Simulation summary

Calculations on PdAg2ZnAl4 (space group Amm2) with PBEsol yield a cell volume per atom of 16 Å³ per atom.
With PBEsol, we obtain for SnCdCa (space group P-62m) a cell volume per atom of 26 Å³ per atom.